Within r2SCAN ΔSCF on r2SCAN+rVV10 geometries, a surface Ga atom (bonded to 3 O, and to Cl of the adsorbate; level with the adsorbate-free surface's top heavy atom) beside intact adsorbed MoO2Cl2 on pristine (010) facet of β-phase Ga2O3 (coverage 0.73 per nm²) (remark: its lab check passed, but had no case like this; the surface is metastable, as it has a lower form; its calibration, in a metal, may not carry over; at best metastable, as a reacted form is lower) is found to have an E_B(Ga 2p3/2) (adsorbate-free surface E_vac = 0, calibrated to one experimental line) of 1123.17 eV.

A Ga atom (in C2H6GaO; bonded to O and C, and to 2 O of the surface) of the adsorbed product of the step O-GaEt2* + H2O → O-GaEt(OH)* + C2H6 (earlier: GaEt3 binds at O-H and loses Et as C2H6) on amorphous InGaZnO4 with 6.9 OH groups/nm² (coverage 0.86 per nm²) was studied in r2SCAN ΔSCF on r2SCAN+rVV10 geometries (remark: its lab check passed, but had no case like this; one small patch, and a learned potential made the glass; the surface is metastable, as it has a lower form; its calibration, in a metal, may not carry over; the product may have lower forms), where its E_B(Ga 2p3/2) (adsorbate-free surface E_vac = 0, calibrated to one experimental line) equals 1122.01 eV.